## amorphous Si4O5N2 network, one H2 molecule, at the migration bottleneck of one glass model, inside a ring with 6 Si, 1 N and 5 O members, centred 2.11 Å from the nearest atom before gas insertion, tightest contact 2.17 Å from guest H to host O
rev-vdW-DF2 on r2SCAN+rVV10 geometries results
remark: not checked against measurements; a learned potential made the glass
gas permeation barrier, taken as the maximum insertion energy along the easiest path through the glass with respect to the free gas: 0.61 eV
bottleneck energy of the easiest diffusion path through the glass, relative to the most stable site: 0.76 eV

## densified SiO2 glass, one Ne atom, passing through a ring of 7 Si and 7 O at one periodic cell's bottleneck, centred 2.06 Å from the nearest atom of the undisturbed structure, closest contact 2.30 Å between Ne of the gas and O of the glass
r2SCAN on r2SCAN+rVV10 geometries results
remark: not checked against measurements; the glass is a bond-switching model
gas permeation barrier, taken as the maximum insertion energy along the easiest path through the glass with respect to the free gas: 0.97 eV
bottleneck energy of the easiest diffusion path through the glass, relative to the most stable site: 1.00 eV

## amorphous HfSiO4 network, one Kr atom, at the migration bottleneck of one glass model, inside a ring with 1 Hf, 5 Si and 6 O members, centred 1.86 Å from the nearest atom before gas insertion, tightest contact 2.58 Å from guest Kr to host O
PBE0-D3(BJ) on r2SCAN+rVV10 geometries results
remark: not checked against measurements; a learned potential made the glass
gas permeation barrier, taken as the maximum insertion energy along the easiest path through the glass with respect to the free gas: 2.95 eV
bottleneck energy of the easiest diffusion path through the glass, relative to the most stable site: 2.79 eV

## organosilicate glass (SiCOH) with two methyl groups to three Si (modelled as Si27C18O45H54), one Cl2 molecule, at one cell's bottleneck, centred 1.84 Å from the nearest atom of the undisturbed glass, closest contact Cl to H 2.53 Å
r2SCAN on r2SCAN+rVV10 geometries results
remark: not checked against measurements; the glass is a bond-switching model; for the intact gas, which may also react with the glass; a lower path may be missing
gas permeation barrier, taken as the maximum insertion energy along the easiest path through the glass with respect to the free gas: 0.72 eV
bottleneck energy of the easiest diffusion path through the glass, relative to the most stable site: 0.89 eV

## amorphous SiOCN containing 11 atomic percent hydrogen (modeled as Si40O40N18C10H14), one triplet O2 molecule
r2SCAN on r2SCAN+rVV10 geometries results
remark: not checked against measurements; the glass is a bond-switching model; the search can miss sites where the gas takes an electron or reacts; in some cells the barrier is only a lower bound for its path
median permeation barrier over 5 cells (highest point on the lowest-barrier path through the glass, relative to the free gas): 0.72 eV
median diffusion barrier over 5 cells (highest point on the lowest-barrier path through the glass, relative to the lowest-energy site): 0.84 eV

## amorphous SiBCN containing 8 atomic percent hydrogen (modeled as Si28B24N54C8H10), one triplet O2 molecule, one cell's bottleneck, 5 Si/4 B/1 C/8 N ring, center 1.67 Å from nearest pristine-glass atom, min. contact 1.85 Å (O–H)
rev-vdW-DF2 on r2SCAN+rVV10 geometries results
remark: not checked against measurements; the glass is a bond-switching model; the search can miss sites where the gas takes an electron or reacts; for the intact gas, which may also react with the glass; another electronic state may be lower
gas permeation barrier, taken as the maximum insertion energy along the easiest path through the glass with respect to the free gas: 0.37 eV
bottleneck energy of the easiest diffusion path through the glass, relative to the most stable site: 0.71 eV

## amorphous AlN network, one Ar atom, in a ring of 6 Al and 6 N atoms at the bottleneck of a single cell, with a closest contact of 2.25 Å (Ar–Al), centered 1.91 Å from the nearest atom in the unperturbed amorphous structure
r2SCAN on r2SCAN+rVV10 geometries results
remark: not checked against measurements; a learned potential made the glass; bonds of the glass change; a lower path may be missing
gas permeation barrier, taken as the maximum insertion energy along the easiest path through the glass with respect to the free gas: 7.38 eV

## Si32P4O74 supercell representing PSG with Si/P = 8, one NH3 molecule, passing through a ring of 7 Si and 7 O at one periodic cell's bottleneck, centred 2.44 Å from the nearest atom of the undisturbed structure, closest contact 2.03 Å between H of the gas and O of the glass
PBE0-D3(BJ) on r2SCAN+rVV10 geometries results
remark: not checked against measurements; the glass is a bond-switching model
gas permeation barrier, taken as the maximum insertion energy along the easiest path through the glass with respect to the free gas: 0.17 eV
bottleneck energy of the easiest diffusion path through the glass, relative to the most stable site: 0.95 eV

## hydrogenated amorphous silicon carbonitride (SiCN:H) with 21% H (modelled as Si46N32C26H28), one Ne atom, at one cell's bottleneck, in a ring of 6 Si, 3 C and 3 N atoms, centred 1.47 Å from the nearest atom of the undisturbed glass, closest contact Ne to H 1.87 Å
rev-vdW-DF2 on r2SCAN+rVV10 geometries results
remark: not checked against measurements; the glass is a bond-switching model
gas permeation barrier, taken as the maximum insertion energy along the easiest path through the glass with respect to the free gas: 2.05 eV
bottleneck energy of the easiest diffusion path through the glass, relative to the most stable site: 2.10 eV

## OSG network (SiCOH) of composition Si22C22O33H66 with as many CH3 groups as silicon atoms, one CO molecule
PBE0-D3(BJ) on r2SCAN+rVV10 geometries results
remark: not checked against measurements; the glass is a bond-switching model; may be too low, as a cell with no path isn't counted; in some cells a lower path may be missing, or the top is approximate, as no saddle converged, or what the saddle joins is unconfirmed
median permeation barrier over 4 cells (highest point on the lowest-barrier path through the glass, relative to the free gas): 0.16 eV
median diffusion barrier over 4 cells (highest point on the lowest-barrier path through the glass, relative to the lowest-energy site): 0.40 eV

## carbon-doped oxide (SiCOH) with one CH3 for every three Si (amorphous Si30C10O55H30 model), one H2 molecule
r2SCAN on r2SCAN+rVV10 geometries results
remark: not checked against measurements; the glass is a bond-switching model; in some cells the gas only turns or shifts at the saddle, or the top is approximate, as no saddle converged
median permeation barrier over 5 cells (highest point on the lowest-barrier path through the glass, relative to the free gas): 0.24 eV
median diffusion barrier over 5 cells (highest point on the lowest-barrier path through the glass, relative to the lowest-energy site): 0.27 eV

## F-doped silicon oxide (SiOF) with 7 at.% F (amorphous Si36F8O68 model), one Cl2 molecule, passing through the bottleneck of one cell (ring of 12 Si and 12 O), centred 2.47 Å from the nearest atom of the undeformed glass, tightest contact Cl to F at 2.77 Å
rev-vdW-DF2 on r2SCAN+rVV10 geometries results
remark: not checked against measurements; the glass is a bond-switching model
gas permeation barrier, taken as the maximum insertion energy along the easiest path through the glass with respect to the free gas: 0.57 eV
bottleneck energy of the easiest diffusion path through the glass, relative to the most stable site: 1.10 eV

## a-SiN:H with 20 at.% H (Si44N62H26 model), one H2 molecule, bottleneck aperture in one simulation box, ringed by 10 Si and 10 N atoms, centered 1.68 Å from the closest atom of the empty glass, 1.94 Å H-to-H closest contact
rev-vdW-DF2 on r2SCAN+rVV10 geometries results
remark: not checked against measurements; the glass is a bond-switching model
gas permeation barrier, taken as the maximum insertion energy along the easiest path through the glass with respect to the free gas: 0.54 eV
bottleneck energy of the easiest diffusion path through the glass, relative to the most stable site: 0.71 eV

## amorphous silicon oxycarbide with 9% C and no H (modelled as Si42C10O64), one Kr atom, at one cell's bottleneck, in a ring of 9 Si and 9 O atoms, centred 2.46 Å from the nearest atom of the undisturbed glass, closest contact Kr to O 2.66 Å
r2SCAN on r2SCAN+rVV10 geometries results
remark: not checked against measurements; the glass is a bond-switching model
gas permeation barrier, taken as the maximum insertion energy along the easiest path through the glass with respect to the free gas: 1.14 eV
bottleneck energy of the easiest diffusion path through the glass, relative to the most stable site: 1.23 eV

## BPSG (Si28B6P4O75 model, Si:B:P = 14:3:2), one Ne atom
r2SCAN on r2SCAN+rVV10 geometries results
remark: not checked against measurements; the glass is a bond-switching model; in some cells the top is approximate, as no saddle converged
median permeation barrier over 5 cells (highest point on the lowest-barrier path through the glass, relative to the free gas): 0.33 eV
median diffusion barrier over 5 cells (highest point on the lowest-barrier path through the glass, relative to the lowest-energy site): 0.39 eV

## a-SiCN:H with 39 at.% H (modeled as Si36N22C28H54), one Ne atom, at one supercell's bottleneck, with a closest Ne–H contact of 2.13 Å and its centre 2 Å from the nearest atom of the empty host
PBE0-D3(BJ) on r2SCAN+rVV10 geometries results
remark: not checked against measurements; the glass is a bond-switching model
gas permeation barrier, taken as the maximum insertion energy along the easiest path through the glass with respect to the free gas: 0.15 eV
bottleneck energy of the easiest diffusion path through the glass, relative to the most stable site: 0.22 eV

## hydrogenated amorphous carbon (a-C:H) with 36% H (modelled as C96H54), one CH4 molecule, at one cell's bottleneck, in a ring of 17 C atoms, centred 1.57 Å from the nearest atom of the undisturbed glass, closest contact H to H 1.51 Å
rev-vdW-DF2 on r2SCAN+rVV10 geometries results
remark: not checked against measurements; the glass is a bond-switching model; a lower path may be missing
gas permeation barrier, taken as the maximum insertion energy along the easiest path through the glass with respect to the free gas: 2.91 eV
bottleneck energy of the easiest diffusion path through the glass, relative to the most stable site: 2.80 eV

## amorphous TiO2 network, one H2O molecule, passing through a ring of 5 Ti and 5 O at one periodic cell's bottleneck, centred 1.4 Å from the nearest atom of the undisturbed structure, closest contact 1.41 Å between H of the gas and O of the glass
PBE0-D3(BJ) on r2SCAN+rVV10 geometries results
remark: not checked against measurements; a learned potential made the glass; bonds of the glass change; for the intact gas, which may also react with the glass
gas permeation barrier, taken as the maximum insertion energy along the easiest path through the glass with respect to the free gas: 1.04 eV
bottleneck energy of the easiest diffusion path through the glass, relative to the most stable site: 1.73 eV